DFT results

interstitial O near the interfaces of HfO2 on an interfacial SiO2 layer on Si(001) (2.0 Å into the amorphous SiO2 from interface 2, the first interface of SiO2 with HfO2, bonded to 1 Hf + 1 Si at charge -2) was studied in HSE06 (remark: one site in one model; shallow levels aren't counted), where its equilibrium charge state for any Fermi level position in the Si gap equals -2 e.
O interstitial near SiO2/Si(001) with 1.5% biaxial compression (1.8 Å into the amorphous SiO2 from interface 1, bonded to 2 Si at charge -1, bonded to 2 Si at charge -2) was studied in r2SCAN (remark: one site in one model; shallow levels aren't counted; its rebonding leaves an atom further out short of a bond; the defect moves or rebonds away from this site; a lower state of another sort isn't counted), where its equilibrium charge state for any Fermi level position in the Si gap equals -1 e.
Within HISS, interstitial O near the interfaces of Hf0.5Zr0.5O2 on an interfacial SiO2 layer on Si(001) (2.6 Å into the amorphous SiO2 from interface 4, the lower (001) face of Si against SiO2, bonded to 1 O + 1 Si at charge 0) (remark: one site in one model; shallow levels aren't counted) is found to have an equilibrium charge state for any Fermi level position in the Si gap of 0.00 e.
Within HISS, a dangling bond on twofold Si-coordinated N with F added near the Si3N4/Si(001) interface (1.4 Å into the amorphous Si3N4 from interface 2) (remark: one site in one model; shallow levels aren't counted; a lower structure may be missing) is found to have an equilibrium charge state for any Fermi level position in the Si gap of 0.00 e.
Within HISS, a 2H-decorated Si vacancy near the Si4O5N2/Si(001) interface (1.0 Å into the Si from interface 1) (remark: one site in one model; shallow levels aren't counted; includes a wider rearrangement of the stack) is found to have an equilibrium charge state for any Fermi level position in the Si gap of 0.00 e.
Within HSE06, Si_3≡Si• + SH near the Al2O3/Si(001) interface (0.9 Å into the Si from interface 1, the upper (001) face of Si against Al2O3) (remark: one site in one model; shallow levels aren't counted; a lower structure may be missing; the passivant also bonds to other atoms) is found to have an equilibrium charge state for any Fermi level position in the Si gap of 0.00 e.
an O vacancy with added H near the HfO2/Si(001) interface (6.5 Å into the amorphous HfO2 from interface 1, the upper (001) face of Si against HfO2) was studied in r2SCAN (remark: one site in one model; shallow levels aren't counted), where its equilibrium charge state for any Fermi level position in the Si gap equals 1 e.